Computed values

Compound, Symmetry, System, Theory, Result
LaAuPd2, R3m, on the lattice of LaAuCu2, BLYP, D(E) averaged from about 0.2 eV below to about 0.2 eV above EF 0.576 states/eV per atom; average band velocity magnitude at EF 3.774 10⁵ m/s
Cd2Hg2Se3S, C2, -, MACE-MPA-0+D3(BJ) (machine-learned potential), volume per atom 28.4 A^3/atom